cubic AlN (space group No. 216), (110) surface plane, 4.6 Å film by PBE+D3 → valence band maximum below the vacuum level 5.2 eV; vs experiment: AlN (P63mc): ionisation energy = 9.5 eV (air-exposed epitaxial film, unchanged after sputter and anneal, synchrotron ARUPS)
scheelite-type WBaO<sub>4</sub> (space group No. 88), (001) surface plane, 12.9 Å film by optB88-vdW → valence band maximum below the vacuum level 6.8 eV
Sc2O3 (space group C2/m), (100) surface, 22.5 Å film by r2SCAN → valence band maximum below the vacuum level 6.8 eV
tetradymite-type Bi<sub>2</sub>SeTe<sub>2</sub>, 2D sheet, 3 layers by PBE+D3(BJ) → valence band maximum below the vacuum level 5.0 eV
SnZr<sub>2</sub>SiO<sub>8</sub> (space group No. 119), (100) surface plane, 3.4 Å film by HSE06@PBE → valence band maximum below the vacuum level 7.9 eV
O1-NiO2 (space group P-3m1), sheet, 1 layer by r2SCAN+rVV10 → valence band maximum below the vacuum level 8.8 eV
Al<sub>2</sub>GaAs<sub>2</sub>P (space group No. 8), (010) surface plane, 10.0 Å film by AM05 → valence band maximum below the vacuum level 5.2 eV
GeBiSbTe4 (space group R3m), free-standing 2D crystal, 2 layers by rev-vdW-DF2 (remark: doubtful) → valence band maximum below the vacuum level 4.8 eV
TaAlO<sub>4</sub> (space group No. 12), (110) surface plane, 3.6 Å film by LDA → valence band maximum below the vacuum level 7.7 eV
BN (space group No. 187), 2D sheet, 1 layer by LDA → valence band maximum below the vacuum level 6.1 eV
SrCsBr<sub>3</sub> (space group No. 62), (001) surface plane, 16.2 Å film by WC → valence band maximum below the vacuum level 6.2 eV
K<sub>4</sub>SeTe (space group No. 166), (11-20) surface plane, 11.1 Å film by PBEsol+D3(BJ) → valence band maximum below the vacuum level 3.8 eV
CaMg<sub>2</sub>Cl<sub>6</sub> (space group No. 12), 2D sheet, 1 layer by HSE06 → valence band maximum below the vacuum level 9.2 eV
Ga<sub>3</sub>PAs<sub>2</sub> (space group No. 44), (100) surface plane, 3.9 Å film by revPBE+D3(BJ) → valence band maximum below the vacuum level 5.2 eV
Al<sub>2</sub>CS (space group No. 160), (11-20) surface plane, 6.9 Å film by PBE → valence band maximum below the vacuum level 4.8 eV
wurtzite GaAs (space group No. 186), (10-10) surface plane, 13.8 Å film by r2SCAN → valence band maximum below the vacuum level 5.1 eV; vs experiment: GaAs (F-43m): ionisation energy = 5.5 eV (sum of gap and electron affinity)
ZrO<sub>2</sub> (space group No. 29), (100) surface plane, 5.2 Å film by LDA → valence band maximum below the vacuum level 7.7 eV
SnO2 (space group P3221), (0001) surface, 6.3 Å film by r2SCAN → valence band maximum below the vacuum level 8.0 eV; vs experiment: SnO2 (P42/mnm): ionisation energy = 8.6 eV
In<sub>3</sub>As<sub>2</sub>Sb (space group No. 156), (11-20) surface plane, 6.6 Å film by PBEsol → valence band maximum below the vacuum level 4.8 eV
NbN (space group No. 109), (110) surface plane, 13.4 Å film by r2SCAN → valence band maximum below the vacuum level 2.9 eV
ZnCd<sub>2</sub>Te<sub>3</sub> (space group No. 156), (11-20) surface plane, 4.5 Å film by PBEsol → valence band maximum below the vacuum level 5.4 eV
SnGeSb<sub>2</sub>Te<sub>5</sub> (space group No. 8), (010) surface plane, 12.4 Å film by r2SCAN → valence band maximum below the vacuum level 4.7 eV
In2AlGaP4 (space group Cm), (010) facet, 10.1 Å film by PBEsol → valence band maximum below the vacuum level 5.4 eV
Sn<sub>2</sub>ZnO<sub>5</sub> (space group No. 63), (001) surface plane, 10.4 Å film by HSE06@PBE → valence band maximum below the vacuum level 8.0 eV
Zn<sub>4</sub>MgSSe<sub>4</sub> (space group No. 160), (11-20) surface plane, 8.0 Å film by HSE06 → valence band maximum below the vacuum level 6.5 eV
Ge<sub>2</sub>NI (space group No. 31), 2D sheet, 1 layer by rev-vdW-DF2 → valence band maximum below the vacuum level 5.3 eV
AlGaAs<sub>2</sub> (space group No. 8), (010) surface plane, 10.1 Å film by HSE06@PBE → valence band maximum below the vacuum level 5.5 eV
Sn<sub>2</sub>S<sub>3</sub>Se (space group No. 6), 2D sheet, 2 layers by HSE06@PBE → valence band maximum below the vacuum level 6.7 eV
In<sub>2</sub>NP (space group No. 156), (11-20) surface plane, 5.8 Å film by HSE06 → valence band maximum below the vacuum level 5.7 eV
1T-HfS<sub>2</sub>, 2D sheet, 1 layer by LDA → valence band maximum below the vacuum level 6.6 eV
ferroelectric NaNO<sub>2</sub>, (010) surface plane, 10.8 Å film by r2SCAN → valence band maximum below the vacuum level 6.6 eV
AlGaAsSb (space group No. 156), (11-20) surface plane, 6.3 Å film by PBEsol → valence band maximum below the vacuum level 5.1 eV